Calculated properties

With HSE06, we obtain for AlB4N5 [Imm2, no. 44] (P = 12 GPa) a calculated VBM–CBM gap of 4.68 eV.

Calculations on PbB2GeO6 [R-3, no. 148] (using the CaB2GeO6 cell parameters) with HSE06 yield a calculated VBM–CBM gap of 5.32 eV.

With revTPSS, we obtain for Cs2AgBr [R3m, no. 160] (using the Cs2AgCl cell parameters) a calculated VBM–CBM gap of 1.64 eV.

With sX-LDA, we obtain for SrMgIn2 [Fm-3m, no. 225] a calculated VBM–CBM gap of 0.00 eV.

With HSEsol, we obtain for InGa3N3As [P3m1, no. 156] (using the InAl3N3As cell parameters) a calculated VBM–CBM gap of 0.00 eV.

Calculations on LiCuGa2Se2S2 [C2, no. 5] with DD-r²SCANH yield a calculated VBM–CBM gap of 2.27 eV.

Calculations on Na2YBiTe4 [P2/m] with DD-PBE0 yield a calculated VBM–CBM gap of 1.91 eV.

Calculations on Hg2Te2Se3S [Cm, no. 8] (+1.5% (001) biaxial strain) with CAM-B3LYP+SOC yield a calculated VBM–CBM gap of 3.42 eV.

Calculations on CaHfIr2Al [I-4m2, no. 119] with HSE12s yield a calculated VBM–CBM gap of 0.00 eV.

With WC, we obtain for LaYO2 [R-3m, no. 166] (P = 3 GPa) a calculated VBM–CBM gap of 0.00 eV.

Calculations on Sn2Pt2S7Te [Cm] (+3.6% shear strain between [001] and [010]) with HSE06 yield a calculated VBM–CBM gap of 1.15 eV.

Calculations on CdPbAs2 [P-4m2, no. 115] (using the CdSnAs2 cell parameters) with HSEsol yield a calculated VBM–CBM gap of 0.00 eV.

Calculations on ZrPSe [Immm] with HISS yield a calculated VBM–CBM gap of 0.00 eV.

With HSE06, we obtain for Be3ZnSe4 [P-43m] (at 10 GPa) a calculated VBM–CBM gap of 3.32 eV.

With HISS, we obtain for dicalcium germanate (Ca2GeO4) [Fddd, no. 70] a calculated VBM–CBM gap of 6.35 eV.

With vdW-DF3-opt1, we obtain for Ga2TaNbO8 [Cmmm] a calculated VBM–CBM gap of 1.73 eV.